With DFT (r2SCAN), we obtain for triclinic InPOS₃ [P1, No. 1] (remark: doubtful: two programs disagree under PBEsol) a hole mass (harmonic mean over directions) of 1.392 m_e.

Calculations on tetragonal Ni₂AuSi [P4/mmm, No. 123] with DFT (PBEsol) yield a bulk modulus of 209 GPa.

With DFT (LDA), we obtain for orthorhombic CsRb₂AuF₄ [Imm2, No. 44] a volume of 19.9 Å³ per atom.

With DFT (PBEsol), we obtain for gamma'-MoC [P63/mmc] a volume of 10.2 Å³ per atom.

With DFT (PBEsol), we obtain for monoclinic Ca₆Se₃O₂ [C2/m, No. 12] a lowest optical phonon at the zone centre (negative if imaginary) of 72.04 cm⁻¹.

Calculations on triclinic AgTeO [P1, No. 1] with r2SCAN-L yield a theoretical band gap of 1.31 eV.

With DSH, we obtain for monoclinic NaLi₂Lu₃S₆ [C2/m, No. 12] a theoretical band gap of 3.80 eV.

With WC, we obtain for L12 Ni3Ge [Pm-3m] (+1.6% uniaxial strain along [111]) a density of states within about 0.2 eV of the Fermi level of 0.599 states/eV per atom and a mean Fermi velocity of 1.439 10⁵ m/s.